Simulation summary

When Hf substituting for Zr in Zr2SbP (P63/mmc) (1 in 16) is calculated with AM05 (remark: doubtful: it includes the strain energy of another functional's geometry), the substitution energy is 0.32 eV.